Calculated properties

| crystal | symmetry | method | theoretical VBM–CBM gap [eV] |
|---|---|---|---|
| TlGeICl2 | Cm | DFT-HSE06 | 1.1 |